Calculated properties

compound, space group, theory, transverse speed of sound in a polycrystal [km/s], elastic Debye temperature [K]
Sc2Ge2S7, C2/m, PBEsol, 2.815, 331.1
Zn2CdMgSe2S2, C2, CAM-B3LYP, 2.502, 290.6
Rb2SnCd2Te4, C2/m, PBEsol, 1.483, 149.9
MgCdZn2Te2Se2, C2, PET-OMAD-S (machine-learned potential), 1.879, 207.8
InBiSe3, P2_1/m, PBEsol, 1.463, 160.9
NiIrMo2, Pmmm, r2SCAN, 3.248, 448.3
Gd5YAg4Al2, I4/mmm, SevenNet-0 (machine-learned potential), 1.431, 165.1
Ru5NiNb4Ti2, I4/mmm, PBEsol, 2.736, 373.8
HgCu2Br2I2, P1, PBEsol, 1.194, 128.6
Ce2O2Te, P-3m1, PBEsol, 2.720, 330.3
Ru4Zr3HfSb4, P-43m, PET-MAD-S 1.6 (machine-learned potential), 1.974, 239.9
Ni8MoCr, P4/m, SevenNet-l3i5 (machine-learned potential), 2.826, 422.0
Hf3Ge3N8, R-3m, SevenNet-0 (machine-learned potential), 3.054, 447.8
Bi3Al3KCs2H3, R3, SevenNet-l3i5 (machine-learned potential), 1.227, 130.8
AgMnInSe3, P1, PBEsol, 1.545, 175.7
MgZn7Si4, P-43m, PET-OMat-S (machine-learned potential), 2.083, 267.6
Mg2SnGeN4, Pc, PET-OMAD-S+D3(BJ) (machine-learned potential), 3.786, 540.9
Al6C3TeS2, C2, PET-OMat-S (machine-learned potential), 4.192, 543.4
InLaSe2, Pmn2_1, HSE06, 2.193, 242.1
Hg4TeS3, P-43m, SOGGA11, 1.522, 160.9
SnMg4SiO8, F-43m, PET-OMat-S (machine-learned potential), 4.444, 667.3
Gd3As2Bi, P-3m1, r2SCAN, 2.307, 251.9
Hg4CdSSeTe3, Cm, PBEsol, 1.390, 148.0
AlIn2ScO6, C2/m, PBEsol, 3.857, 575.4